crystal	symmetry	case	functional	remark	result
C1 N4 Ta2 W3	P-6m2, hexagonal	-	DFT-LDA	-	electronic DOS in a window of about ±0.2 eV centered on the Fermi energy 0.418 states/eV per atom
LaZn3In	I4mm	-	DFT-LDA	-	electronic DOS in a window of about ±0.2 eV centered on the Fermi energy 0.410 states/eV per atom
Al1 Au1 La1	P-62m, hexagonal	-	r2SCAN meta-GGA	-	electronic DOS in a window of about ±0.2 eV centered on the Fermi energy 0.438 states/eV per atom
C2 Ga1 In1 Sc4	P-6m2, hexagonal	-	HSE12s	-	electronic DOS in a window of about ±0.2 eV centered on the Fermi energy 0.281 states/eV per atom
AgAlB4	Immm	-	MVS	-	electronic DOS in a window of about ±0.2 eV centered on the Fermi energy 0.168 states/eV per atom
C3 Cr2 Ti2	C2/m, monoclinic	-	DFT-LDA	-	electronic DOS in a window of about ±0.2 eV centered on the Fermi energy 0.672 states/eV per atom
Ag2 Au1 Ba1 Pt1	I4mm, tetragonal	-	r2SCAN meta-GGA	-	electronic DOS in a window of about ±0.2 eV centered on the Fermi energy 0.320 states/eV per atom; direction-averaged ω$_{p}$ 4.401 eV; intraband plasma energy for polarisation parallel to the basal plane 3.976 eV; Drude plasma energy ħω_p along the c axis 5.147 eV; direction-averaged ρλ 19.34 10⁻¹⁶ Ω m²; ρλ perpendicular to the c-axis 25.04 10⁻¹⁶ Ω m²
Al1 Ga1 N1 Sb1	P-4m2, tetragonal	-	r2SCAN meta-GGA	-	electronic DOS in a window of about ±0.2 eV centered on the Fermi energy 0.298 states/eV per atom
TaCu3	Pm-3m	-	HSE06 hybrid DFT	-	electronic DOS in a window of about ±0.2 eV centered on the Fermi energy 0.916 states/eV per atom; average Fermi velocity 2.971 10⁵ m/s; elastic constant C$_{11}$ 121.1 GPa; elastic constant C$_{12}$ 172.2 GPa; elastic constant C$_{44}$ 58.70 GPa
Co1 Ir1 Mg1 Zr1	F-43m, cubic	+3% biaxial strain in (110), no Poisson relaxation	DFT-LDA	-	electronic DOS in a window of about ±0.2 eV centered on the Fermi energy 0.412 states/eV per atom; average Fermi velocity 3.172 10⁵ m/s
Cs1 S2 V1	C2/c, monoclinic	-	PBEsol+SOC	-	electronic DOS in a window of about ±0.2 eV centered on the Fermi energy 0.626 states/eV per atom; largest single-site spin moment (m$_{max}$) 0.476 μB; largest magnitude of the atomic orbital moment μ$_{L}$ 0.003 μB
In2Ga2Sb3As	P3m1	-	r2SCAN+rVV10	-	electronic DOS in a window of about ±0.2 eV centered on the Fermi energy 0.062 states/eV per atom
Pt1 Sr1 Zn1	P6$_{3}$/mmc, hexagonal	-	HSE12	doubtful	electronic DOS in a window of about ±0.2 eV centered on the Fermi energy 0.323 states/eV per atom
Ba1 Ge1 Ni1	P4/nmm, tetragonal	lattice fixed to that of CaNiGe	TM	-	electronic DOS in a window of about ±0.2 eV centered on the Fermi energy 0.843 states/eV per atom
Ag1 Cu1 Sc1	I4mm, tetragonal	-	DFT-LDA	-	electronic DOS in a window of about ±0.2 eV centered on the Fermi energy 0.384 states/eV per atom; average Fermi velocity 5.069 10⁵ m/s
Bi1 P2 Rb1 Zn4	R-3m, rhombohedral	-	optB86b-vdW	-	electronic DOS in a window of about ±0.2 eV centered on the Fermi energy 0.164 states/eV per atom